- Cs<sub>4</sub>Ac<sub>3</sub>YTe<sub>8</sub> [C2/m]: HSE06 computed band gap 2.40 eV
- Ni4AlGe [Pmc21], neutral Ni vacancy (next to 3 Al, 2 Ge and 8 Ni), 24-atom cell, from the pure elements: r2SCAN formation energy 0.93 eV
- BaSr2Cu [R-3m], (11-20) surface, 8.7 Å film: r2SCAN work function 2.43 eV
- LaPdNiSb<sub>2</sub>(100) slab [P4/nmm], 9.1 Å thick film: PET-OMat-S (machine-learned potential) surface energy 0.74 J/m2
- Sc<sub>3</sub>GaN [Pm-3m], neutral N vacancy defect (VN), supercell of 35 atoms: HSE06 density of states within about 0.4 eV of the Fermi level 0.492 states/eV per atom
- monoclinic BaIrO<sub>3</sub> [C2/m], Cl-on-O substitution (ClO) (site 1 of 6), substituted fraction x = 1/18: r2SCAN (remark: doubtful: it includes the strain energy of another functional's geometry) substitution energy 1.70 eV
- ordered Hf<sub>2.5</sub>Ti<sub>0.5</sub>CN<sub>2</sub> [P-3m1], neutral Hf vacancy defect (VHf) (site 2 of 3), supercell of 36 atoms: r²SCAN+SOC density of states within about 0.4 eV of the Fermi level 0.187 states/eV per atom
- Pt<sub>5</sub>Ni<sub>3</sub>Si<sub>8</sub> [Pm], neutral Pt vacancy defect (VPt) (site 1 of 5), 32-atom host supercell, chemical potentials taken from the elemental phases: optB88-vdW (remark: doubtful: it includes the strain energy of another functional's geometry) formation energy 1.34 eV
- LaCuCoP2 [I-4m2], (100) surface, 7.9 Å film: r2SCAN density of states within about 0.2 eV of the Fermi level 0.597 states/eV per atom
- Sc<sub>3</sub>PdO [Cmcm], neutral Sc vacancy defect (VSc) (15-fold site), supercell of 30 atoms: HSE06 density of states within about 0.4 eV of the Fermi level 0.568 states/eV per atom
- TaNbMoMn [F-43m], neutral Mn vacancy defect (VMn), supercell of 32 atoms: HSE06 density of states within about 0.4 eV of the Fermi level 0.562 states/eV per atom
- ordered Hg<sub>0.75</sub>Zn<sub>0.25</sub>Se [I-42m]: r2SCAN shear modulus (Hill average) 16.50 GPa, Young's modulus (Hill average) 44.87 GPa, elastic constant C11 65.90 GPa, elastic constant C12 47.18 GPa, elastic constant C13 47.08 GPa, elastic constant C33 65.28 GPa
- La<sub>6</sub>As<sub>3</sub>TeSe<sub>2</sub> [P-1]: v2-sregTM density of states within about 0.4 eV of the Fermi level 0.414 states/eV per atom
- YNi<sub>4</sub>GaAl<sub>2</sub>(11-20) slab [R-3m], 10.0 Å thick film: PBEsol computed band gap 0.00 eV
- SrPdIn [Pnma], Cd-on-Pd substitution (CdPd), substituted fraction x = 1/8: r²SCAN+SOC (remark: doubtful: it includes the strain energy of another functional's geometry) substitution energy 0.85 eV
- YPt2Si [Pnma]: PBEsol volume 17.1 Å³/atom
- MgCN<sub>2</sub>(10-10) slab [R-3m], 7.5 Å thick film: HISS ionization potential 4.78 eV
- ordered Cd<sub>0.25</sub>Hg<sub>0.25</sub>Zn<sub>0.5</sub>Te [R3m]: r2SCAN lattice constant a 4.478 Å, lattice constant c 44.10 Å
- TaMoN [P4/nmm], Mn substituting for Ta, 1 in 8: r2SCAN substitution energy 1.50 eV
- BaLa<sub>2</sub>Pt(11-20) slab [R-3m], 10.6 Å thick film: PET-MAD-S 1.6 (machine-learned potential) surface energy 0.75 J/m2
- TiAu<sub>4</sub>(100) slab [I4/m], 12.9 Å thick film: r²SCAN+SOC (remark: doubtful: it includes the strain energy of another functional's geometry) surface energy 1.73 J/m2
- Sb3AsAg4Se8 [R-3m]: LDA (remark: doubtful: it includes the strain energy of another functional's geometry) formation energy -0.12 eV/atom
- SbSeCl, atomically thin sheet: r²SCAN+D3(BJ) computed widest gap near the Fermi level 1.608 eV, computed gap between filled and empty levels 1.608 eV
- Y<sub>8</sub>CGe<sub>3</sub>Te<sub>4</sub> [R-3m], neutral Te vacancy defect (VTe) (site 1 of 2), 32-atom host supercell, chemical potentials taken from the elemental phases: SOGGA (remark: doubtful: it includes the strain energy of another functional's geometry) formation energy 2.49 eV